DFT results

chromium aluminum carbide MAX phase (No. 194), Ta_Cr defect, 1 out of 16 by DFT (r2SCAN) (remark: doubtful) => N(E) within ~0.4 eV of E_F 0.539 states/eV per atom, spin polarization near the Fermi level 9.12 %, total magnetization of the cell 12.85 μB, maximum site-projected spin moment 1.513 μB
TaSn3S4Se4 (P2/m), I substituting for Se (next to 3 Sn), 1 in 8 by r2SCAN+D3(BJ) => N(E) within ~0.4 eV of E_F 0.257 states/eV per atom